First-principles data

Compound & Symmetry & Method & Calculated band gap [eV] \\
\hline
VS2H & R3m & r²SCAN+D3(BJ) & 1.0 \\
NaScAg2Cl6 & R3 & rSCAN & 3.2 \\